Relaxed structures from a DFT study of SiH2Cl2 adsorbed on Co/Si-terminated CoSi(100) precovered with 0.6 iPr-dad per nm²

They can include metastable forms and reference structures, such as a clean host or a free molecule. Learned potentials proposed many of the starting structures, and made any amorphous part.

A slab (C8Cl2Co64H18N2Si65), relaxed in rev-vdW-DF2 with the first 64 atoms held:
159
Lattice="12.4992 0 0 0 12.4992 0 0 0 25" pbc="T T F"
Co 0 2.219 6
Co 6.25 2.219 6
Co 3.125 5.344 6
Co 9.374 5.344 6
Co 0 8.469 6
Co 6.25 8.469 6
Co 3.125 11.594 6
Co 9.374 11.594 6
Si 0.983 0 6.055
Si 7.232 0 6.055
Si 4.107 3.125 6.055
Si 10.357 3.125 6.055
Si 0.983 6.25 6.055
Si 7.232 6.25 6.055
Si 4.107 9.374 6.055
Si 10.357 9.374 6.055
Si 4.687 0.58 6.874
Si 10.937 0.58 6.874
Co 2.468 1.562 6.929
Co 8.718 1.562 6.929
Si 1.562 3.704 6.874
Si 7.812 3.704 6.874
Co 5.593 4.687 6.929
Co 11.842 4.687 6.929
Si 4.687 6.829 6.874
Si 10.937 6.829 6.874
Co 2.468 7.812 6.929
Co 8.718 7.812 6.929
Si 1.562 9.954 6.874
Si 7.812 9.954 6.874
Co 5.593 10.937 6.929
Co 11.842 10.937 6.929
Co 4.687 2.468 8.21
Co 10.937 2.468 8.21
Co 1.562 5.593 8.21
Co 7.812 5.593 8.21
Co 4.687 8.718 8.21
Co 10.937 8.718 8.21
Co 1.562 11.842 8.21
Co 7.812 11.842 8.21
Si 0.58 1.562 8.264
Si 6.829 1.562 8.264
Si 3.704 4.687 8.264
Si 9.954 4.687 8.264
Si 0.58 7.812 8.264
Si 6.829 7.812 8.264
Si 3.704 10.937 8.264
Si 9.954 10.937 8.264
Co 5.344 0 9.139
Co 11.594 0 9.139
Si 3.125 0.983 9.084
Si 9.374 0.983 9.084
Co 2.219 3.125 9.139
Co 8.469 3.125 9.139
Si 0 4.107 9.084
Si 6.25 4.107 9.084
Co 5.344 6.25 9.139
Co 11.594 6.25 9.139
Si 3.125 7.232 9.084
Si 9.374 7.232 9.084
Co 2.219 9.374 9.139
Co 8.469 9.374 9.139
Si 0 10.357 9.084
Si 6.25 10.357 9.084
Co 0.027 2.223 10.419
Co 6.264 2.219 10.426
Co 9.381 5.338 10.416
Co 3.138 5.351 10.427
Co 0.019 8.464 10.421
Co 6.261 8.463 10.419
Co 3.144 11.582 10.417
Co 9.386 11.599 10.43
Si 7.233 0.015 10.501
Si 4.111 3.121 10.498
Si 10.367 3.117 10.479
Si 0.989 6.257 10.501
Si 7.229 6.252 10.482
Si 4.108 9.369 10.488
Si 10.366 9.367 10.48
Si 0.984 12.495 10.472
Si 4.697 0.57 11.297
Si 10.96 0.56 11.318
Co 2.487 1.53 11.298
Si 1.587 3.692 11.296
Si 7.816 3.693 11.326
Co 5.607 4.657 11.312
Co 11.849 4.69 11.343
Si 4.69 6.816 11.308
Si 10.948 6.814 11.31
Co 8.732 7.801 11.293
Si 1.582 9.932 11.302
Si 7.806 9.953 11.294
Co 5.608 10.907 11.304
Co 11.848 10.906 11.348
Co 8.727 1.568 11.351
Co 2.459 7.823 11.369
Co 4.746 2.479 12.621
Co 11.002 2.46 12.583
Co 1.594 5.588 12.621
Co 7.848 5.635 12.592
Co 4.728 8.73 12.598
Co 10.981 8.688 12.598
Co 1.563 11.821 12.553
Co 7.845 11.875 12.617
Si 9.957 4.654 12.721
Si 9.95 10.936 12.739
Si 0.609 1.505 12.826
Si 6.853 7.813 12.847
Si 3.703 10.905 12.808
Si 6.875 1.556 12.907
Si 3.732 4.663 12.871
Si 0.596 7.733 12.885
Si 3.206 0.907 13.446
Co 2.217 3.044 13.399
Co 5.339 6.201 13.412
Si 9.404 7.213 13.448
Co 8.463 9.343 13.405
Co 5.319 12.437 13.4
Si 9.471 0.953 13.496
Co 8.511 3.09 13.527
Si 0.112 3.992 13.45
Si 6.345 4.086 13.468
Si 3.211 7.176 13.489
Si 0.061 10.21 13.484
Si 6.34 10.316 13.466
Co 11.578 12.438 13.54
Co 11.56 6.077 13.627
Co 2.189 9.322 13.614
H 12.073 6.624 14.957
N 12.008 11.003 15.037
H 10.104 10.159 15.2
N 2.441 10.015 15.366
H 4.198 8.911 15.451
Si 10.858 5.35 15.587
Cl 9.221 3.763 15.664
C 0.554 11.588 15.773
C 10.88 10.507 15.909
C 1.832 11.071 15.943
H 11.78 8.533 16.073
H 10.048 0.005 16.192
C 3.538 9.4 16.181
H 4.718 11.235 16.326
H 0.276 12.426 16.416
H 10.149 6.266 16.529
H 2.361 7.593 16.504
C 11.356 9.31 16.726
H 2.396 11.595 16.722
Cl 12.248 4.37 16.836
C 10.279 11.604 16.78
C 4.402 10.394 16.963
C 2.939 8.325 17.09
H 9.34 11.234 17.217
H 10.507 8.871 17.272
H 5.307 9.868 17.299
H 12.123 9.609 17.457
H 3.738 7.788 17.622
H 10.943 11.885 17.611
H 2.266 8.778 17.836
H 3.904 10.791 17.861

A slab (C8Cl2Co64H18N2Si65), relaxed in rev-vdW-DF2 with the first 64 atoms held:
159
Lattice="12.4992 0 0 0 12.4992 0 0 0 25" pbc="T T F"
Co 0 2.219 6
Co 6.25 2.219 6
Co 3.125 5.344 6
Co 9.374 5.344 6
Co 0 8.469 6
Co 6.25 8.469 6
Co 3.125 11.594 6
Co 9.374 11.594 6
Si 0.983 0 6.055
Si 7.232 0 6.055
Si 4.107 3.125 6.055
Si 10.357 3.125 6.055
Si 0.983 6.25 6.055
Si 7.232 6.25 6.055
Si 4.107 9.374 6.055
Si 10.357 9.374 6.055
Si 4.687 0.58 6.874
Si 10.937 0.58 6.874
Co 2.468 1.562 6.929
Co 8.718 1.562 6.929
Si 1.562 3.704 6.874
Si 7.812 3.704 6.874
Co 5.593 4.687 6.929
Co 11.842 4.687 6.929
Si 4.687 6.829 6.874
Si 10.937 6.829 6.874
Co 2.468 7.812 6.929
Co 8.718 7.812 6.929
Si 1.562 9.954 6.874
Si 7.812 9.954 6.874
Co 5.593 10.937 6.929
Co 11.842 10.937 6.929
Co 4.687 2.468 8.21
Co 10.937 2.468 8.21
Co 1.562 5.593 8.21
Co 7.812 5.593 8.21
Co 4.687 8.718 8.21
Co 10.937 8.718 8.21
Co 1.562 11.842 8.21
Co 7.812 11.842 8.21
Si 0.58 1.562 8.264
Si 6.829 1.562 8.264
Si 3.704 4.687 8.264
Si 9.954 4.687 8.264
Si 0.58 7.812 8.264
Si 6.829 7.812 8.264
Si 3.704 10.937 8.264
Si 9.954 10.937 8.264
Co 5.344 0 9.139
Co 11.594 0 9.139
Si 3.125 0.983 9.084
Si 9.374 0.983 9.084
Co 2.219 3.125 9.139
Co 8.469 3.125 9.139
Si 0 4.107 9.084
Si 6.25 4.107 9.084
Co 5.344 6.25 9.139
Co 11.594 6.25 9.139
Si 3.125 7.232 9.084
Si 9.374 7.232 9.084
Co 2.219 9.374 9.139
Co 8.469 9.374 9.139
Si 0 10.357 9.084
Si 6.25 10.357 9.084
Co 0.005 2.206 10.412
Co 6.273 2.228 10.437
Co 3.132 5.326 10.421
Co 9.374 5.345 10.441
Co 0.018 8.479 10.419
Co 6.25 8.459 10.417
Co 3.152 11.609 10.421
Co 9.384 11.577 10.429
Si 4.125 3.132 10.5
Si 10.35 3.119 10.477
Si 7.231 6.235 10.521
Si 0.986 6.253 10.48
Si 4.103 9.384 10.477
Si 10.357 9.38 10.498
Si 0.994 12.496 10.476
Si 7.236 12.489 10.495
Si 4.717 0.577 11.304
Si 10.935 0.556 11.317
Co 8.735 1.523 11.302
Co 2.481 1.573 11.347
Si 1.561 3.689 11.295
Si 7.835 3.708 11.308
Co 11.849 4.666 11.271
Si 4.668 6.818 11.301
Si 10.967 6.832 11.271
Co 2.473 7.788 11.3
Si 1.573 9.946 11.299
Si 7.822 9.933 11.322
Co 5.613 10.912 11.306
Co 11.849 10.937 11.347
Co 5.623 4.682 11.39
Co 8.74 7.775 11.37
Co 4.729 2.485 12.633
Co 10.974 2.49 12.584
Co 1.589 5.571 12.588
Co 4.687 8.75 12.587
Co 10.991 8.745 12.606
Co 7.862 11.839 12.625
Co 1.631 11.857 12.58
Si 0.575 1.512 12.713
Si 6.763 7.84 12.683
Si 3.675 4.632 12.779
Si 10.011 4.683 12.84
Co 7.85 5.629 12.763
Si 6.879 1.533 12.885
Si 0.631 7.806 12.862
Si 3.746 10.924 12.852
Si 9.969 10.882 12.869
Co 8.499 3.065 13.388
Si 0.02 4.07 13.419
Co 11.643 6.202 13.375
Co 2.212 9.342 13.413
Co 5.35 12.451 13.42
Si 3.241 0.895 13.464
Si 9.464 0.933 13.451
Si 6.37 3.96 13.522
Co 5.273 6.225 13.499
Si 3.171 7.209 13.467
Si 9.608 7.178 13.486
Co 8.352 9.278 13.52
Si 0.109 10.316 13.47
Si 6.298 10.328 13.493
Co 11.617 12.44 13.516
Co 2.158 2.966 13.612
C 7.827 6.198 14.767
H 2.529 3.594 14.945
N 8.571 7.456 14.922
N 5.767 4.948 14.99
C 6.398 6.18 15.161
H 8.37 5.385 15.287
Si 1.396 2.272 15.563
H 4.437 3.496 15.628
Cl 12.329 0.617 15.659
H 10.468 9.332 15.829
H 8.785 9.937 15.902
H 3.281 5.709 15.964
H 6.056 6.798 16.001
C 4.97 4.338 16.095
H 10.951 6.869 16.251
C 8.992 7.807 16.312
H 0.61 3.2 16.432
C 9.509 9.239 16.361
H 6.666 3.082 16.643
C 3.952 5.28 16.722
Cl 2.774 1.421 16.922
H 9.675 5.791 16.877
C 10.034 6.83 16.864
H 8.074 7.743 16.927
C 5.954 3.773 17.12
H 4.432 6.104 17.272
H 3.342 4.713 17.44
H 9.664 9.551 17.404
H 6.524 4.582 17.606
H 5.405 3.22 17.895
H 10.298 7.106 17.895

A slab (C8Cl2Co64H18N2Si65), relaxed in rev-vdW-DF2 with the first 64 atoms held:
159
Lattice="12.4992 0 0 0 12.4992 0 0 0 25" pbc="T T F"
Co 0 2.219 6
Co 6.25 2.219 6
Co 3.125 5.344 6
Co 9.374 5.344 6
Co 0 8.469 6
Co 6.25 8.469 6
Co 3.125 11.594 6
Co 9.374 11.594 6
Si 0.983 0 6.055
Si 7.232 0 6.055
Si 4.107 3.125 6.055
Si 10.357 3.125 6.055
Si 0.983 6.25 6.055
Si 7.232 6.25 6.055
Si 4.107 9.374 6.055
Si 10.357 9.374 6.055
Si 4.687 0.58 6.874
Si 10.937 0.58 6.874
Co 2.468 1.562 6.929
Co 8.718 1.562 6.929
Si 1.562 3.704 6.874
Si 7.812 3.704 6.874
Co 5.593 4.687 6.929
Co 11.842 4.687 6.929
Si 4.687 6.829 6.874
Si 10.937 6.829 6.874
Co 2.468 7.812 6.929
Co 8.718 7.812 6.929
Si 1.562 9.954 6.874
Si 7.812 9.954 6.874
Co 5.593 10.937 6.929
Co 11.842 10.937 6.929
Co 4.687 2.468 8.21
Co 10.937 2.468 8.21
Co 1.562 5.593 8.21
Co 7.812 5.593 8.21
Co 4.687 8.718 8.21
Co 10.937 8.718 8.21
Co 1.562 11.842 8.21
Co 7.812 11.842 8.21
Si 0.58 1.562 8.264
Si 6.829 1.562 8.264
Si 3.704 4.687 8.264
Si 9.954 4.687 8.264
Si 0.58 7.812 8.264
Si 6.829 7.812 8.264
Si 3.704 10.937 8.264
Si 9.954 10.937 8.264
Co 5.344 0 9.139
Co 11.594 0 9.139
Si 3.125 0.983 9.084
Si 9.374 0.983 9.084
Co 2.219 3.125 9.139
Co 8.469 3.125 9.139
Si 0 4.107 9.084
Si 6.25 4.107 9.084
Co 5.344 6.25 9.139
Co 11.594 6.25 9.139
Si 3.125 7.232 9.084
Si 9.374 7.232 9.084
Co 2.219 9.374 9.139
Co 8.469 9.374 9.139
Si 0 10.357 9.084
Si 6.25 10.357 9.084
Co 0.017 2.219 10.414
Co 6.249 2.212 10.416
Co 9.379 5.325 10.428
Co 3.141 5.366 10.431
Co 0.008 8.456 10.419
Co 6.274 8.48 10.437
Co 3.137 11.58 10.418
Co 9.376 11.591 10.443
Si 0.989 0.004 10.477
Si 4.1 3.139 10.477
Si 10.355 3.122 10.489
Si 7.234 6.243 10.495
Si 0.987 6.252 10.492
Si 4.125 9.385 10.499
Si 10.353 9.363 10.491
Si 7.233 12.485 10.519
Si 4.671 0.574 11.299
Si 10.97 0.577 11.269
Co 2.474 1.544 11.299
Si 1.564 3.7 11.302
Si 7.817 3.683 11.321
Co 5.605 4.666 11.307
Co 11.856 4.66 11.313
Si 4.712 6.829 11.308
Si 10.933 6.804 11.3
Co 8.741 7.772 11.308
Si 1.569 9.943 11.293
Si 7.838 9.957 11.31
Co 11.854 10.908 11.277
Co 8.74 1.525 11.365
Co 2.478 7.826 11.359
Co 5.628 10.935 11.388
Co 4.688 2.507 12.586
Co 10.993 2.492 12.597
Co 1.613 5.615 12.609
Co 7.846 5.588 12.62
Co 4.736 8.741 12.627
Co 10.99 8.73 12.611
Co 1.599 11.835 12.581
Si 6.765 1.597 12.679
Si 9.951 4.622 12.837
Si 0.59 7.765 12.785
Si 3.69 10.905 12.78
Si 10.016 10.925 12.844
Co 7.856 11.881 12.761
Si 0.631 1.558 12.855
Si 3.739 4.68 12.854
Si 6.878 7.783 12.879
Co 2.208 3.093 13.413
Co 5.343 6.205 13.425
Co 11.565 6.181 13.414
Co 8.496 9.313 13.384
Si 0.054 10.321 13.418
Co 11.649 12.446 13.371
Si 9.611 0.925 13.475
Si 3.177 0.966 13.466
Co 8.353 3.025 13.524
Si 0.098 4.074 13.472
Si 6.293 4.08 13.497
Si 3.238 7.167 13.478
Si 9.466 7.172 13.465
Si 6.372 10.217 13.527
Co 5.286 12.488 13.492
Co 2.201 9.259 13.583
C 7.84 12.455 14.763
N 8.586 1.214 14.916
H 2.564 9.895 14.901
N 5.773 11.217 14.99
C 6.412 12.446 15.153
H 8.381 11.645 15.292
H 0.435 7.449 15.564
Si 1.438 8.575 15.567
H 4.434 9.784 15.652
H 10.427 3.143 15.824
H 6.072 0.572 15.989
H 8.723 3.675 15.957
H 3.294 12.008 15.973
C 4.976 10.627 16.106
H 11.032 0.706 16.176
C 9.03 1.546 16.304
C 9.487 2.997 16.378
Cl 0.334 10.054 16.629
H 6.665 9.362 16.657
C 3.972 11.585 16.729
C 10.127 0.598 16.799
H 9.82 12.042 16.773
H 8.133 1.426 16.94
Cl 2.844 7.877 16.982
C 5.962 10.066 17.13
H 4.464 12.413 17.263
H 9.659 3.288 17.425
H 3.361 11.034 17.458
H 6.542 10.875 17.603
H 10.397 0.843 17.837
H 5.412 9.527 17.915

A slab (C8Cl2Co64H18N2Si65), relaxed in rev-vdW-DF2 with the first 64 atoms held:
159
Lattice="12.4992 0 0 0 12.4992 0 0 0 25" pbc="T T F"
Co 0 2.219 6
Co 6.25 2.219 6
Co 3.125 5.344 6
Co 9.374 5.344 6
Co 0 8.469 6
Co 6.25 8.469 6
Co 3.125 11.594 6
Co 9.374 11.594 6
Si 0.983 0 6.055
Si 7.232 0 6.055
Si 4.107 3.125 6.055
Si 10.357 3.125 6.055
Si 0.983 6.25 6.055
Si 7.232 6.25 6.055
Si 4.107 9.374 6.055
Si 10.357 9.374 6.055
Si 4.687 0.58 6.874
Si 10.937 0.58 6.874
Co 2.468 1.562 6.929
Co 8.718 1.562 6.929
Si 1.562 3.704 6.874
Si 7.812 3.704 6.874
Co 5.593 4.687 6.929
Co 11.842 4.687 6.929
Si 4.687 6.829 6.874
Si 10.937 6.829 6.874
Co 2.468 7.812 6.929
Co 8.718 7.812 6.929
Si 1.562 9.954 6.874
Si 7.812 9.954 6.874
Co 5.593 10.937 6.929
Co 11.842 10.937 6.929
Co 4.687 2.468 8.21
Co 10.937 2.468 8.21
Co 1.562 5.593 8.21
Co 7.812 5.593 8.21
Co 4.687 8.718 8.21
Co 10.937 8.718 8.21
Co 1.562 11.842 8.21
Co 7.812 11.842 8.21
Si 0.58 1.562 8.264
Si 6.829 1.562 8.264
Si 3.704 4.687 8.264
Si 9.954 4.687 8.264
Si 0.58 7.812 8.264
Si 6.829 7.812 8.264
Si 3.704 10.937 8.264
Si 9.954 10.937 8.264
Co 5.344 0 9.139
Co 11.594 0 9.139
Si 3.125 0.983 9.084
Si 9.374 0.983 9.084
Co 2.219 3.125 9.139
Co 8.469 3.125 9.139
Si 0 4.107 9.084
Si 6.25 4.107 9.084
Co 5.344 6.25 9.139
Co 11.594 6.25 9.139
Si 3.125 7.232 9.084
Si 9.374 7.232 9.084
Co 2.219 9.374 9.139
Co 8.469 9.374 9.139
Si 0 10.357 9.084
Si 6.25 10.357 9.084
Co 0.006 2.22 10.42
Co 6.251 2.207 10.448
Co 3.126 5.335 10.413
Co 9.388 5.356 10.422
Co 0.016 8.47 10.42
Co 6.251 8.451 10.427
Co 3.151 11.606 10.442
Co 9.387 11.585 10.425
Si 0.996 0.004 10.49
Si 4.109 3.105 10.521
Si 10.361 3.131 10.492
Si 7.222 6.243 10.487
Si 0.985 6.264 10.472
Si 4.107 9.364 10.498
Si 10.36 9.39 10.469
Si 7.234 12.489 10.498
Si 4.719 0.574 11.317
Si 10.939 0.569 11.292
Co 8.741 1.522 11.304
Si 1.548 3.71 11.295
Si 7.84 3.682 11.277
Co 11.838 4.701 11.335
Si 4.694 6.81 11.319
Si 10.958 6.834 11.29
Co 2.492 7.793 11.306
Co 8.686 7.831 11.324
Si 1.574 9.947 11.303
Si 7.818 9.94 11.302
Co 5.614 10.893 11.301
Co 11.863 10.921 11.298
Co 2.5 1.557 11.38
Co 5.614 4.635 11.374
Co 10.98 2.488 12.612
Co 1.561 5.641 12.589
Co 7.84 5.589 12.598
Co 4.736 8.725 12.646
Co 10.959 8.742 12.563
Co 7.86 11.803 12.619
Co 1.605 11.861 12.615
Si 0.572 1.552 12.742
Si 3.642 4.724 12.68
Co 4.71 2.475 12.765
Si 9.994 4.652 12.841
Si 0.59 7.802 12.821
Si 9.987 10.901 12.839
Si 6.896 1.52 12.857
Si 6.823 7.74 12.864
Si 3.736 10.903 12.876
Si 9.413 7.106 13.333
Co 8.509 3.05 13.383
Co 2.188 9.326 13.423
Si 0.082 10.311 13.449
Co 5.37 12.419 13.411
Co 11.578 12.445 13.398
Si 3.222 0.818 13.52
Si 9.473 0.92 13.464
Co 2.178 3.117 13.472
Si 6.459 4.024 13.504
Si 0.065 4.115 13.494
Co 5.23 6.159 13.49
Co 11.538 6.23 13.512
Si 3.166 7.207 13.492
Si 6.318 10.289 13.45
Co 8.557 9.214 13.632
C 4.663 3.013 14.782
N 2.565 1.815 14.972
N 5.431 4.248 14.952
H 7.992 9.693 14.953
C 3.234 3.021 15.179
H 5.189 2.172 15.278
H 0.845 0.717 15.362
Si 9.56 8.75 15.55
Cl 11.188 7.08 15.706
H 7.377 6.053 15.837
H 5.723 6.732 15.901
C 1.592 1.269 15.965
H 2.894 3.651 16.008
H 0.437 3.113 16.13
H 2.79 11.968 16.241
H 7.764 3.59 16.318
C 5.842 4.601 16.339
C 6.416 6.01 16.372
Cl 10.656 10.309 16.451
H 8.814 8.189 16.713
C 2.33 0.264 16.848
C 0.868 2.333 16.776
H 6.44 2.568 16.936
C 6.839 3.592 16.919
H 4.916 4.582 16.944
H 0.041 1.857 17.322
H 3.122 0.763 17.429
H 6.589 6.33 17.411
H 1.527 2.809 17.518
H 1.625 12.294 17.55
H 7.1 3.87 17.951

A slab (C8Cl2Co64H18N2Si65), relaxed in rev-vdW-DF2 with the first 64 atoms held:
159
Lattice="12.4992 0 0 0 12.4992 0 0 0 25" pbc="T T F"
Co 0 2.219 6
Co 6.25 2.219 6
Co 3.125 5.344 6
Co 9.374 5.344 6
Co 0 8.469 6
Co 6.25 8.469 6
Co 3.125 11.594 6
Co 9.374 11.594 6
Si 0.983 0 6.055
Si 7.232 0 6.055
Si 4.107 3.125 6.055
Si 10.357 3.125 6.055
Si 0.983 6.25 6.055
Si 7.232 6.25 6.055
Si 4.107 9.374 6.055
Si 10.357 9.374 6.055
Si 4.687 0.58 6.874
Si 10.937 0.58 6.874
Co 2.468 1.562 6.929
Co 8.718 1.562 6.929
Si 1.562 3.704 6.874
Si 7.812 3.704 6.874
Co 5.593 4.687 6.929
Co 11.842 4.687 6.929
Si 4.687 6.829 6.874
Si 10.937 6.829 6.874
Co 2.468 7.812 6.929
Co 8.718 7.812 6.929
Si 1.562 9.954 6.874
Si 7.812 9.954 6.874
Co 5.593 10.937 6.929
Co 11.842 10.937 6.929
Co 4.687 2.468 8.21
Co 10.937 2.468 8.21
Co 1.562 5.593 8.21
Co 7.812 5.593 8.21
Co 4.687 8.718 8.21
Co 10.937 8.718 8.21
Co 1.562 11.842 8.21
Co 7.812 11.842 8.21
Si 0.58 1.562 8.264
Si 6.829 1.562 8.264
Si 3.704 4.687 8.264
Si 9.954 4.687 8.264
Si 0.58 7.812 8.264
Si 6.829 7.812 8.264
Si 3.704 10.937 8.264
Si 9.954 10.937 8.264
Co 5.344 0 9.139
Co 11.594 0 9.139
Si 3.125 0.983 9.084
Si 9.374 0.983 9.084
Co 2.219 3.125 9.139
Co 8.469 3.125 9.139
Si 0 4.107 9.084
Si 6.25 4.107 9.084
Co 5.344 6.25 9.139
Co 11.594 6.25 9.139
Si 3.125 7.232 9.084
Si 9.374 7.232 9.084
Co 2.219 9.374 9.139
Co 8.469 9.374 9.139
Si 0 10.357 9.084
Si 6.25 10.357 9.084
Co 0.009 2.203 10.427
Co 6.266 2.224 10.423
Co 3.136 5.33 10.419
Co 9.399 5.358 10.441
Co 6.257 8.45 10.424
Co 12.496 8.466 10.444
Co 3.138 11.613 10.424
Co 9.374 11.584 10.414
Si 0.981 0.005 10.502
Si 7.229 0.01 10.477
Si 4.113 3.121 10.484
Si 10.361 3.114 10.496
Si 0.98 6.246 10.482
Si 7.247 6.253 10.49
Si 4.11 9.374 10.48
Si 10.354 9.359 10.521
Si 4.7 0.574 11.303
Si 10.947 0.559 11.317
Co 8.745 1.537 11.306
Si 1.563 3.691 11.304
Si 7.84 3.696 11.296
Co 5.619 4.673 11.317
Co 11.858 4.654 11.296
Si 4.699 6.808 11.311
Si 10.962 6.833 11.312
Co 2.479 7.787 11.275
Si 7.796 9.947 11.296
Si 1.589 9.953 11.276
Co 5.597 10.912 11.294
Co 2.461 1.578 11.368
Co 8.74 7.803 11.387
Co 11.867 10.892 11.369
Co 4.734 2.48 12.604
Co 10.995 2.475 12.635
Co 1.597 5.591 12.593
Co 7.857 5.609 12.621
Co 4.723 8.732 12.598
Co 1.616 11.872 12.616
Co 7.813 11.877 12.586
Si 3.702 4.64 12.742
Si 9.895 10.973 12.684
Si 6.791 7.75 12.774
Si 0.639 7.799 12.842
Co 10.96 8.739 12.759
Si 0.591 1.505 12.866
Si 6.867 1.544 12.852
Si 10.001 4.66 12.883
Si 3.752 10.928 12.858
Co 8.475 3.07 13.41
Si 6.376 4.017 13.425
Si 0.063 4.069 13.441
Co 11.615 6.191 13.401
Si 3.176 7.194 13.402
Co 2.263 9.322 13.373
Co 5.34 12.456 13.414
Si 3.24 0.912 13.472
Si 9.43 0.949 13.486
Co 5.279 6.1 13.496
Si 9.475 7.077 13.518
Co 8.421 9.357 13.479
Si 0.222 10.3 13.494
Si 6.31 10.331 13.459
Co 11.485 12.412 13.488
Co 2.259 3.052 13.609
C 10.932 9.277 14.777
H 1.756 2.458 14.915
N 11.696 10.517 14.944
N 8.841 8.066 14.978
C 9.502 9.276 15.175
H 11.462 8.442 15.277
H 7.198 6.88 15.417
Si 2.984 3.809 15.555
Cl 4.655 5.414 15.718
H 1.113 12.362 15.838
H 11.94 0.486 15.957
C 7.907 7.498 15.995
H 9.16 9.906 16.005
H 6.633 9.265 16.092
H 1.588 9.901 16.242
H 9.228 5.796 16.334
C 12.134 10.847 16.331
C 0.166 12.274 16.392
H 3.666 2.907 16.53
Cl 1.567 4.83 16.735
C 7.117 8.544 16.768
H 0.311 8.815 16.849
C 8.713 6.579 16.912
C 0.674 9.853 16.859
H 11.223 10.784 16.957
H 6.326 8.036 17.338
H 0.35 0.068 17.436
H 9.468 7.151 17.475
H 7.746 9.094 17.485
H 8.042 6.088 17.632
H 0.945 10.104 17.895

A slab (C8Cl2Co64H18N2Si65), relaxed in rev-vdW-DF2 with the first 64 atoms held:
159
Lattice="12.4992 0 0 0 12.4992 0 0 0 25" pbc="T T F"
Co 0 2.219 6
Co 6.25 2.219 6
Co 3.125 5.344 6
Co 9.374 5.344 6
Co 0 8.469 6
Co 6.25 8.469 6
Co 3.125 11.594 6
Co 9.374 11.594 6
Si 0.983 0 6.055
Si 7.232 0 6.055
Si 4.107 3.125 6.055
Si 10.357 3.125 6.055
Si 0.983 6.25 6.055
Si 7.232 6.25 6.055
Si 4.107 9.374 6.055
Si 10.357 9.374 6.055
Si 4.687 0.58 6.874
Si 10.937 0.58 6.874
Co 2.468 1.562 6.929
Co 8.718 1.562 6.929
Si 1.562 3.704 6.874
Si 7.812 3.704 6.874
Co 5.593 4.687 6.929
Co 11.842 4.687 6.929
Si 4.687 6.829 6.874
Si 10.937 6.829 6.874
Co 2.468 7.812 6.929
Co 8.718 7.812 6.929
Si 1.562 9.954 6.874
Si 7.812 9.954 6.874
Co 5.593 10.937 6.929
Co 11.842 10.937 6.929
Co 4.687 2.468 8.21
Co 10.937 2.468 8.21
Co 1.562 5.593 8.21
Co 7.812 5.593 8.21
Co 4.687 8.718 8.21
Co 10.937 8.718 8.21
Co 1.562 11.842 8.21
Co 7.812 11.842 8.21
Si 0.58 1.562 8.264
Si 6.829 1.562 8.264
Si 3.704 4.687 8.264
Si 9.954 4.687 8.264
Si 0.58 7.812 8.264
Si 6.829 7.812 8.264
Si 3.704 10.937 8.264
Si 9.954 10.937 8.264
Co 5.344 0 9.139
Co 11.594 0 9.139
Si 3.125 0.983 9.084
Si 9.374 0.983 9.084
Co 2.219 3.125 9.139
Co 8.469 3.125 9.139
Si 0 4.107 9.084
Si 6.25 4.107 9.084
Co 5.344 6.25 9.139
Co 11.594 6.25 9.139
Si 3.125 7.232 9.084
Si 9.374 7.232 9.084
Co 2.219 9.374 9.139
Co 8.469 9.374 9.139
Si 0 10.357 9.084
Si 6.25 10.357 9.084
Co 0.017 2.22 10.407
Co 6.268 2.22 10.415
Co 3.132 5.319 10.425
Co 9.38 5.349 10.412
Co 0.021 8.482 10.439
Co 6.256 8.463 10.424
Co 3.125 11.586 10.444
Co 9.384 11.588 10.421
Si 7.236 0.012 10.497
Si 4.11 3.112 10.492
Si 10.361 3.139 10.461
Si 0.983 6.248 10.495
Si 7.226 6.256 10.479
Si 4.103 9.364 10.499
Si 10.371 9.378 10.492
Si 0.988 12.476 10.517
Si 4.724 0.567 11.279
Si 10.927 0.578 11.283
Co 8.719 1.578 11.327
Si 1.586 3.68 11.31
Si 7.811 3.703 11.319
Co 5.606 4.658 11.31
Co 11.844 4.704 11.335
Si 4.68 6.805 11.301
Si 10.948 6.828 11.316
Co 2.481 7.767 11.303
Co 8.728 7.802 11.296
Si 1.589 9.946 11.317
Si 7.809 9.948 11.292
Co 5.612 10.899 11.301
Co 2.505 1.508 11.368
Co 11.875 10.926 11.389
Co 4.754 2.485 12.609
Co 10.965 2.501 12.553
Co 1.585 5.577 12.618
Co 7.843 5.64 12.59
Co 4.729 8.714 12.613
Co 10.968 8.701 12.617
Co 7.859 11.873 12.607
Si 0.537 1.581 12.663
Si 9.954 4.676 12.719
Si 9.951 10.923 12.745
Si 3.699 4.625 12.825
Co 1.59 11.859 12.765
Si 6.896 1.579 12.906
Si 0.599 7.735 12.914
Si 6.847 7.797 12.855
Si 3.765 10.905 12.858
Co 5.315 6.178 13.412
Co 2.22 9.293 13.395
Co 8.457 9.338 13.407
Co 5.401 12.44 13.371
Si 3.365 0.915 13.508
Si 9.45 0.979 13.469
Co 2.134 3.021 13.494
Co 8.508 3.112 13.521
Si 0.067 4.019 13.47
Si 6.346 4.083 13.463
Si 3.2 7.163 13.468
Si 9.397 7.215 13.452
Si 0.095 10.184 13.527
Si 6.352 10.307 13.465
Co 11.553 12.495 13.469
Co 11.553 6.103 13.637
C 1.538 12.415 14.771
N 2.29 1.166 14.924
H 12.067 6.674 14.959
N 11.945 11.201 14.973
C 0.111 12.411 15.17
H 2.077 11.592 15.281
H 10.229 10.104 15.385
Si 10.845 5.383 15.591
H 2.605 3.679 15.748
Cl 9.213 3.785 15.666
H 4.25 2.967 15.842
H 12.264 0.55 15.992
C 10.979 10.664 15.977
H 9.829 0.015 16.131
C 2.642 1.576 16.314
C 3.251 2.971 16.304
H 12.193 8.876 16.265
H 4.52 0.49 16.424
H 10.14 6.299 16.539
C 10.26 11.738 16.781
H 1.686 1.618 16.868
Cl 12.224 4.395 16.862
C 11.729 9.673 16.866
C 3.577 0.571 16.991
H 3.134 12.067 17.067
H 3.344 3.354 17.331
H 9.434 11.269 17.335
H 0.02 10.183 17.439
H 10.923 12.22 17.516
H 11.032 9.203 17.576
H 3.815 0.91 18.01
